First-principles data

| compound | system | theory | remark | result |
|---|---|---|---|---|
| interstitial H near the interface of HfO2/SiO2 on Si(001) | 2.8 Å into the amorphous SiO2 from interface 3, the second interface of SiO2 with HfO2, bonded to 1 O at charge +1, bonded to 1 Hf at charge -1 | DFT (r2SCAN) | one site in one model; the same calculation in HSE06 missed its lab check | +1/-1 CTL with respect to the VBM of Si 0.38 eV |
| V_N–2H complex near the Si$_{2}$N$_{2}$O/Si(001) interface | 0.2 Å into the Si from interface 1 | HISS | one site in one model; one charge is only metastable; the passivant doesn't stay bonded at the defect; the defect moves or rebonds away from this site; the same calculation in HSE06 missed its lab check | +3/+1 CTL with respect to the VBM of Si -0.33 eV; +2/+1 CTL with respect to the VBM of Si -0.77 eV |
| SiO$_{2}$ on a Si(001) substrate (model #3) | Si dangling bond (backed by three Si, a centre of the Pb family) with Al in place of the Si near the interface, 0.9 Å into the Si from interface 1 | HISS | one site in one model; one charge is only metastable; the same calculation in HSE06 missed its lab check | 0/-1 CTL with respect to the VBM of Si 1.76 eV |
| H-decorated V_Si near the HfO$_{2}$/Si(001) interface | 3.1 Å into the Si from interface 1, the upper (001) face of Si against HfO2 | DFT (r2SCAN) | one site in one model; a metastable level in HSE06; the same calculation in HSE06 missed its lab check | 0/-1 CTL with respect to the VBM of Si 0.54 eV |
| interstitial H near the interface of Si3N4 on Si(111) | 1.3 Å into the amorphous Si3N4 from interface 2, bonded to 1 N at charge +1, bonded to 1 N at charge -1 | hybrid DFT (HSE06) | one site in one model; its rebonding leaves an atom further out short of a bond; the H stays a proton, with its electrons on the stack's own atoms; not converged with the cell's size; this method missed its lab check | 0/-1 CTL with respect to the VBM of Si 0.97 eV; CTL (0/-1) depth below the Si CBM 0.16 eV; defect level (0/-1) above E$_{V}$ of a-Si$_{3}$N$_{4}$ 2.29 eV; thermodynamic transition level (0/-1), energy below the conduction band minimum of amorphous Si$_{3}$N$_{4}$ 2.16 eV |
| V_O–OH complex near the Si$_{4}$O$_{5}$N$_{2}$/Si(001) interface | 0.3 Å into the amorphous Si4O5N2 from interface 1 | DFT (r2SCAN) | one site in one model; one charge is only metastable; a lower structure may be missing; a nearby site is lower; a lower state of another sort isn't counted; its depth differs with its charge; the same calculation in HSE06 missed its lab check | +1/0 CTL with respect to the VBM of Si -0.09 eV |